Computed values

MACE-MPA-0 (machine-learned potential) predicts that Pd₅Ta [Cmmm] (under biaxial strain of +1.6% in the (010) plane) has an energy relative to the unstrained cell of 5.626 meV/atom and a mean in-plane stress, positive in tension of 3.468 GPa.
PET-MAD-S 1.6 (machine-learned potential) predicts that InSc₂N₃ [I4/mmm] (under biaxial strain of +2.25% in the (001) plane) has an energy relative to the unstrained cell of 12.24 meV/atom and a mean in-plane stress, positive in tension of 6.998 GPa.